{"compound": "tetragonal TaNbTe8", "space_group": "P422, no. 89", "method": "DFT-PBEsol", "remark": "doubtful: the cell and its end members may not have kept one structure", "energy of mixing from TaTe4 and NbTe4 in the P4/mcc structure [meV/atom]": -0.860}